DFT results

1. Ba6NiCu (P-31c): HSE12 calculated energy gap 0.0 eV
2. ordered W2O3I2.5Br1.5 (P1): TM calculated energy gap 0.0 eV